First-principles data

PET-MAD-S 1.6 (machine-learned potential) gives RbAlSi in P-6m2 an enthalpy of formation of -0.08 eV atom⁻¹.
MS-PBEl gives NaLiH2S2 in C2 an enthalpy of formation of -0.77 eV atom⁻¹.
rev-vdW-DF2 predicts that the Ba-Mg-Cu compound BaMg2Cu2 in I4/mmm (remark: doubtful: it includes the strain energy of another functional's geometry) has an enthalpy of formation of -0.07 eV atom⁻¹.
rev-vdW-DF2 gives the Zr-Pt compound ZrPt5 in Cmmm (remark: doubtful: it includes the strain energy of another functional's geometry) an enthalpy of formation of -0.72 eV atom⁻¹.
r²SCAN gives TiNb2CN2 in Cm an enthalpy of formation of -1.05 eV atom⁻¹.
GGA-PBEsol gives β-Nb2C in P-31m an enthalpy of formation of -0.56 eV atom⁻¹. Experimentally, Nb2C (β) has a formation enthalpy of -195 kJ/mol (298.15 K).
r²SCAN gives Pb2GeSi5 in P3m1 an enthalpy of formation of 0.32 eV atom⁻¹.
AM05 gives beryllium zinc telluride (BeZnTe2) in Pmn21 (remark: doubtful: it includes the strain energy of another functional's geometry) an enthalpy of formation of -0.35 eV atom⁻¹.
DFT-LDA gives BaSr3S4 in P4/mmm an enthalpy of formation of -2.29 eV atom⁻¹.
DFT-LDA predicts that Nb2PtS4Se2 in P3m1 has an enthalpy of formation of -0.86 eV atom⁻¹.
r²SCAN gives cesium lithium zinc telluride (CsLiZnTe2) in P3m1 an enthalpy of formation of -0.98 eV atom⁻¹.
HSE gives Ag2Sb2O7 in C2/m an enthalpy of formation of -0.61 eV atom⁻¹.
GGA-PBEsol gives InAsO4 in Cmmm an enthalpy of formation of -1.34 eV atom⁻¹. Measurements on InAsO4 (phase not stated) find a formation enthalpy of -233.8 kcal/mol (298 K).
HSE predicts that Lu2GaTe in R-3m (remark: doubtful: it includes the strain energy of another functional's geometry) has an enthalpy of formation of -0.96 eV atom⁻¹.
HSE predicts that AgCuTlInS4 in I-4 has an enthalpy of formation of -0.43 eV atom⁻¹.
rVV10 predicts that CaMgPCl in R-3m has an enthalpy of formation of -1.62 eV atom⁻¹.
MACE-MPA-0 (machine-learned potential) predicts that cerium tin oxide (Ce3SnO8) in Pm-3m has an enthalpy of formation of -3.06 eV atom⁻¹.
r2SCAN+D3(BJ) predicts that CaF2 in Pnma (remark: doubtful: it includes the strain energy of another functional's geometry) has an enthalpy of formation of -4.27 eV atom⁻¹. In experiments on CaF2 (fluorite, Fm-3m), the formation enthalpy is -1228 kJ/mol (298.15 K).
PET-OMat-S (machine-learned potential) predicts that the La-Co-Pt-Al compound LaCoPt2Al2 in Cccm has an enthalpy of formation of -0.88 eV atom⁻¹.
r²SCAN gives CdSnAsBi in I212121 an enthalpy of formation of -0.05 eV atom⁻¹.
PET-MAD-S 1.6+D3(BJ) (machine-learned potential) gives ordered Zn0.75Cd0.25At2 in P-3m1 an enthalpy of formation of -0.63 eV atom⁻¹.
DFT-LDA predicts that InAl5As6 in C222 (remark: doubtful: it includes the strain energy of another functional's geometry) has an enthalpy of formation of -0.42 eV atom⁻¹.
GGA-PBEsol gives Zr2TiMoN4 in I4/mmm an enthalpy of formation of -1.47 eV atom⁻¹.
rVV10 predicts that SnTi2Se6 in C2/m has an enthalpy of formation of -0.78 eV atom⁻¹.
r2SCAN+SOC gives Sc2GeTe in P63/mmc an enthalpy of formation of -1.22 eV atom⁻¹.
PET-OMat-S (machine-learned potential) gives the Ni-In-Sn compound Ni3InSn2 in P6/mmm an enthalpy of formation of -0.25 eV atom⁻¹.
PET-OMat-S+D3(BJ) (machine-learned potential) predicts that rubidium phosphide (RbP3) in I4/mcm has an enthalpy of formation of 0.15 eV atom⁻¹.
BEEF-vdW gives hafnium vanadium nitride (Hf2VN3) in Immm an enthalpy of formation of -1.42 eV atom⁻¹.
r²SCAN predicts that zirconium niobium nitride (Zr3Nb3N4) in R32 has an enthalpy of formation of -1.38 eV atom⁻¹.
r²SCAN predicts that WNiCu2 in P4mm has an enthalpy of formation of 0.13 eV atom⁻¹.
GGA-PBEsol predicts that gallium phosphide (GaP) in Pa-3 has an enthalpy of formation of -0.27 eV atom⁻¹. In experiments on GaP (F-43m), the formation enthalpy is -103.8 kJ/mol (from red phosphorus).
GGA-PBEsol gives V5S4 in I4/m an enthalpy of formation of -1.06 eV atom⁻¹.